{"formula": "FeNi5", "sg": "C2/m", "xc": "r2SCAN", "unscreened plasma frequency [eV]": 6.41, "RMS Fermi velocity [×10⁵ m/s]": 4.41, "ρλ [×10⁻¹⁶ Ω m²]": 7.00, "plasma frequency along the direction where it is lowest [eV]": 5.80, "Drude plasma energy (maximum over directions) [eV]": 7.15, "ρλ along the most favorable axis [×10⁻¹⁶ Ω m²]": 4.95}
{"formula": "InMg8Ni2", "sg": "C2/m", "xc": "r2SCAN", "unscreened plasma frequency [eV]": 4.93, "RMS Fermi velocity [×10⁵ m/s]": 7.06, "ρλ [×10⁻¹⁶ Ω m²]": 15.4, "plasma frequency along the direction where it is lowest [eV]": 4.10, "Drude plasma energy (maximum over directions) [eV]": 5.53, "ρλ along the most favorable axis [×10⁻¹⁶ Ω m²]": 13.0}
{"formula": "Ni6Pd5Pt", "sg": "Immm", "xc": "r2SCAN", "unscreened plasma frequency [eV]": 6.02, "RMS Fermi velocity [×10⁵ m/s]": 3.84, "ρλ [×10⁻¹⁶ Ω m²]": 6.85, "plasma frequency along the direction where it is lowest [eV]": 5.86, "Drude plasma energy (maximum over directions) [eV]": 6.13, "ρλ along the most favorable axis [×10⁻¹⁶ Ω m²]": 6.66}
{"formula": "ordered Ta0.2Nb0.8C", "sg": "Immm", "xc": "r2SCAN", "unscreened plasma frequency [eV]": 7.30, "RMS Fermi velocity [×10⁵ m/s]": 8.18, "ρλ [×10⁻¹⁶ Ω m²]": 7.74, "plasma frequency along the direction where it is lowest [eV]": 7.08, "Drude plasma energy (maximum over directions) [eV]": 7.62, "ρλ along the most favorable axis [×10⁻¹⁶ Ω m²]": 7.05}
{"formula": "Al4Ga5Zn", "sg": "I4", "xc": "r2SCAN", "unscreened plasma frequency [eV]": 7.07, "RMS Fermi velocity [×10⁵ m/s]": 9.69, "ρλ [×10⁻¹⁶ Ω m²]": 10.2, "plasma frequency along the direction where it is lowest [eV]": 6.91, "Drude plasma energy (maximum over directions) [eV]": 7.38, "ρλ along the most favorable axis [×10⁻¹⁶ Ω m²]": 9.42}
{"formula": "CoRhTi6", "sg": "I4/mmm", "xc": "r2SCAN", "unscreened plasma frequency [eV]": 2.96, "RMS Fermi velocity [×10⁵ m/s]": 2.31, "ρλ [×10⁻¹⁶ Ω m²]": 13.9, "plasma frequency along the direction where it is lowest [eV]": 2.23, "Drude plasma energy (maximum over directions) [eV]": 3.27, "ρλ along the most favorable axis [×10⁻¹⁶ Ω m²]": 11.4}
{"formula": "Nb3Ru2Ta2", "sg": "C2/m", "xc": "r2SCAN", "unscreened plasma frequency [eV]": 4.65, "RMS Fermi velocity [×10⁵ m/s]": 5.25, "ρλ [×10⁻¹⁶ Ω m²]": 13.1, "plasma frequency along the direction where it is lowest [eV]": 4.36, "Drude plasma energy (maximum over directions) [eV]": 4.81, "ρλ along the most favorable axis [×10⁻¹⁶ Ω m²]": 12.2}
{"formula": "Y8Sn5Ge", "sg": "I-4", "xc": "r2SCAN", "unscreened plasma frequency [eV]": 0.66, "RMS Fermi velocity [×10⁵ m/s]": 2.43, "ρλ [×10⁻¹⁶ Ω m²]": 371, "plasma frequency along the direction where it is lowest [eV]": 0.65, "Drude plasma energy (maximum over directions) [eV]": 0.66, "ρλ along the most favorable axis [×10⁻¹⁶ Ω m²]": 371}
{"formula": "NiSc3Zr", "sg": "C2/m", "xc": "r2SCAN", "unscreened plasma frequency [eV]": 2.49, "RMS Fermi velocity [×10⁵ m/s]": 2.14, "ρλ [×10⁻¹⁶ Ω m²]": 18.3, "plasma frequency along the direction where it is lowest [eV]": 1.93, "Drude plasma energy (maximum over directions) [eV]": 3.14, "ρλ along the most favorable axis [×10⁻¹⁶ Ω m²]": 12.2}
{"formula": "HfPd9Sb2", "sg": "P4/mmm", "xc": "r2SCAN", "unscreened plasma frequency [eV]": 3.06, "RMS Fermi velocity [×10⁵ m/s]": 3.27, "ρλ [×10⁻¹⁶ Ω m²]": 18.6, "plasma frequency along the direction where it is lowest [eV]": 1.92, "Drude plasma energy (maximum over directions) [eV]": 3.49, "ρλ along the most favorable axis [×10⁻¹⁶ Ω m²]": 14.5}
{"formula": "Sr3Hg2", "sg": "P4/mbm", "xc": "r2SCAN", "unscreened plasma frequency [eV]": 2.91, "RMS Fermi velocity [×10⁵ m/s]": 3.89, "ρλ [×10⁻¹⁶ Ω m²]": 24.1, "plasma frequency along the direction where it is lowest [eV]": 2.66, "Drude plasma energy (maximum over directions) [eV]": 3.37, "ρλ along the most favorable axis [×10⁻¹⁶ Ω m²]": 18.3}
{"formula": "AlNTa3", "sg": "Cmcm", "xc": "r2SCAN", "unscreened plasma frequency [eV]": 4.38, "RMS Fermi velocity [×10⁵ m/s]": 5.05, "ρλ [×10⁻¹⁶ Ω m²]": 14.0, "plasma frequency along the direction where it is lowest [eV]": 3.37, "Drude plasma energy (maximum over directions) [eV]": 5.63, "ρλ along the most favorable axis [×10⁻¹⁶ Ω m²]": 9.19}